PBEsol gives orthorhombic ScPd5H4 (space group Cmmm) a resistivity ρ at 300 K of 42 μΩ-cm.
PBEsol predicts that cubic Ba3Ir4Si4 (space group I-43m) has a resistivity ρ at 300 K of 81 μΩ-cm.
r2SCAN gives tetragonal Mg2CdIn (space group P4/mmm) a resistivity ρ at 300 K of 6 μΩ-cm.
r2SCAN gives NaCaPd2H4 (space group P4/mmm) a resistivity ρ at 300 K of 6 μΩ-cm.
PBEsol predicts that trigonal LaAl2Si2 (space group P-3m1) has a resistivity ρ at 300 K of 19 μΩ-cm.
r2SCAN predicts that rhombohedral Sc2N (space group R-3m) has a resistivity ρ at 300 K of 32 μΩ-cm.
r2SCAN gives hexagonal NbBeB (space group P6_3/mmc) a resistivity ρ at 300 K of 11 μΩ-cm.
PBEsol gives tetragonal TiNb2B2 (space group P4/mbm) a resistivity ρ at 300 K of 20 μΩ-cm.
PBEsol gives tetragonal Sc2HfZrN4 (space group P4/mmm) a resistivity ρ at 300 K of 9 μΩ-cm.
r2SCAN predicts that tetragonal BaAl2Si2 (space group I4/mmm) has a resistivity ρ at 300 K of 34 μΩ-cm.
r2SCAN gives MgNi2Sn (space group Fm-3m) a resistivity ρ at 300 K of 9 μΩ-cm.
PBEsol predicts that orthorhombic SrNiPt2Al2 (space group Cmmm) has a resistivity ρ at 300 K of 9 μΩ-cm.
r2SCAN gives cubic BaSrPd4 (space group F-43m) a resistivity ρ at 300 K of 27 μΩ-cm.
PBEsol predicts that Hf2C (space group P-3m1) has a resistivity ρ at 300 K of 23 μΩ-cm.
PBEsol predicts that tetragonal Cu2Sb (space group I4/mmm) has a resistivity ρ at 300 K of 11 μΩ-cm.
r2SCAN gives cubic RhZn (space group Pm-3m) a resistivity ρ at 300 K of 5 μΩ-cm.
PBEsol gives Ti2AuN MAX phase a resistivity ρ at 300 K of 26 μΩ-cm.
r2SCAN gives hexagonal LuMgIn (space group P-62m) a resistivity ρ at 300 K of 23 μΩ-cm.
PBEsol gives orthorhombic TaW3B4 (space group Pmm2) a resistivity ρ at 300 K of 13 μΩ-cm.
PBEsol predicts that tetragonal TiCuGa2 (space group P4/mmm) has a resistivity ρ at 300 K of 12 μΩ-cm.
Experimentally, ZrC (Fm-3m) has a resistivity of 70 μΩ cm (298 K). PBEsol predicts that rock-salt ZrC has a resistivity ρ at 300 K of 16 μΩ-cm.
PBEsol gives tetragonal LaAu2Al2 (space group P4/nmm) a resistivity ρ at 300 K of 29 μΩ-cm.
r2SCAN predicts that tetragonal LaCu2Si2 (space group I4/mmm) has a resistivity ρ at 300 K of 13 μΩ-cm.
PBEsol predicts that tetragonal LuCoAl5 (space group P4/mmm) has a resistivity ρ at 300 K of 10 μΩ-cm.